DFT results

Compound, Symmetry, System, Method, Remark, Result, experiment
TiSn3S5Se3, P1, "neutral vacant Se site (site 2 of 3), 24-atom cell", HSE06+D3(BJ), -, DOS within ~0.4 eV of EF 0.102 states/eV per atom, -
ScAgSnS4, Imma, -, r2SCAN, -, mean atomic volume 22.3 Å³/atom, -
BaCa4Te5, C2/m, "(110)-oriented surface, 8.6 Å film", HSE06, -, ionization energy 5.16 eV, -
CaLa, -, "(110) surface slab, about 10 Å thick ({100} on the underlying cubic axes), with Sr for the outermost Ca", optB88-vdW, -, WF 1.56 eV, -
Ca4Bi4O8IBr3, Cm, -, MACE-MPA-0 (machine-learned potential), -, ΔEf -2.07 eV atom⁻¹, -
Hf2ZrTiSe8, C2/m, "two-dimensional crystal, 1 layer", rVV10, -, cleavage energy Ecl 0.42 J/m^2, -
MgGe2O5, Pbam, -, rigid-ion Morse (force field), -, mean atomic volume 10.4 Å³/atom, -
NaCl-type indium monoarsenide, -, -, LDA, -, DOS within ~0.4 eV of EF 0.516 states/eV per atom, -
Ga3AlPAs3, P3m1, "S substituting for P, 1 in 4", r2SCAN, doubtful, total magnetization of the cell 0.443 μ_B; highest spin moment of any atom 0.038 μ_B, -
KRhSe2, R3m, "(11-20)-oriented surface, 9.6 Å film", WC, -, ionization energy 3.35 eV, -
WSnS3Se, Imm2, "(110)-oriented surface, 15.3 Å film", rev-vdW-DF2, -, WF 5.61 eV, -
In4As3Sb, I-42m, "neutral As vacancy (site 1 of 2), 32-atom cell, from the pure elements", WC, doubtful: it includes the strain energy of another functional's geometry, formation energy 2.38 eV, -
B3PAsSb, Cm, "(010)-oriented surface, 6.8 Å film", PBEsol+D3(BJ), -, electron affinity 4.67 eV, -
Hf7Ta, Im-3m, -, HISS, -, calculated VBM–CBM gap 0.00 eV, -
Ti3GaC, Cmmm, "neutral vacant C site, 30-atom cell, from the pure elements", PBEsol, -, formation energy 2.46 eV, -
Rb2NaMnH6, P-3m1, -, PBEsol, -, ΔEf -0.15 eV atom⁻¹, -
Ga2AlNP2, Cm, "neutral P vacancy (site 3 of 4), 36-atom cell, from the pure elements", r2SCAN, doubtful: it includes the strain energy of another functional's geometry, formation energy 1.43 eV, -
FeAl3Si2, I4cm, -, optB88-vdW, -, DOS within ~0.4 eV of EF 0.234 states/eV per atom, -
YbAu2Si2, I4/mmm, "(100) surface, 10.6 Å film", r2SCAN, -, surface energy 1.12 J/m^2, -
NaAlP2Se6, -, two-dimensional crystal, HSE06, -, electron affinity 3.66 eV, -
Ti4InAg5Al6, Fmmm, -, MACE-MPA-0 (machine-learned potential), -, transverse sound velocity vt of the polycrystalline aggregate 2.969 km s⁻¹; θD^el 385.1 K, -
1T-hafnium(IV) sulfide, P-3m1, "Zn atom occupying a Hf lattice site, 1 in 9", r²SCAN+D3(BJ)-ATM, "doubtful: the moment doesn't fit the electron count, so bands are partly filled on this k-mesh", calculated largest energy gap near the Fermi level 1.359 eV; calculated HOMO-LUMO gap 0.000 eV, undoped HfS2 (P-3m1): band gap = 1.96 eV (indirect)
Ba3MgGe2, Ibam, -, r2SCAN, -, ΔEf -0.57 eV atom⁻¹, -
In5Sn, R32, "(10-10) surface, 8.2 Å film", SevenNet-l3i5 (machine-learned potential), -, surface energy 0.27 J/m^2, -